First-principles data

| Compound | Symmetry | Case | Functional | Remark | Result |
|---|---|---|---|---|---|
| InGaZnO4 (amorphous, quench rate = 270 K/ps) | - | O atom (bonded to 2 Ga and 2 Zn; 3.51 Å from the defect) at an O vacancy (charge +2; the missing O was bonded to 1 In, 1 Ga and 1 Zn; nearest metals Zn at 1.9 Å, In at 2.2 Å, Zn at 2.5 Å, Ga at 3.1 Å and Zn at 3.4 Å) | LAK on r2SCAN geometries | such values missed their lab check; a learned potential made the glass; includes a lasting rearrangement of the glass | ¹⁷O NMR quadrupolar coupling parameter C_Q -2.57 MHz |
| bare Cu(100) | - | ordered monolayer of the alcohol C8H18O (R-OH → RO* + ½ H2, R = octyl), 3.94 molecules per nm², 1 per cell | r2SCAN+rVV10 on rev-vdW-DF2 geometries | this kind of calculation missed its lab check; such changes were mostly too negative | change in work function after coating (Δφ) -1.54 eV |
| gaseous SiBr | - | name: bromosilylidyne radical | binary-encounter-Bethe (BEB) theory on G0W0 levels//ωB97X-D3(BJ) | not checked against measurements | electron-impact TICS at 50 eV 8.51 Å²; electron-impact TICS at 70 eV 8.31 Å²; electron-impact TICS at 100 eV 7.54 Å²; electron-impact TICS at 200 eV 5.42 Å²; electron-impact TICS at 500 eV 2.95 Å²; electron-impact TICS at 1000 eV 1.73 Å² |
| hexagonal La2O3 | P-3m1 | C on O's site, net spin 1 μB at charge +3 and 2 μB at charge +2, in a metastable form at charge +3 | DD-r2SCAN | one charge is never the lowest (negative U); such values missed their lab check | emission FWHM at 0 K for electron capture in charge state +3 0.50 eV |